ZrOTe [P4/nmm, tetragonal]
functional: HSE06+D3
net magnetization: 0.00 μB/atom

Pb2Rb2O3 [I2_13, cubic]
functional: r²SCAN+rVV10
net magnetization: 0.00 μB/atom